| Crystal | Space group | Case | Method | CBM effective mass [m0] | measured |
|---|---|---|---|---|---|
| 8H-SiC | P63mc | -1.5% uniaxial strain along [0001] | GFN1-xTB (tight binding) | 0.54 | unstrained SiC (α, wurtzite, P63mc): electron mass = 0.6 m_e |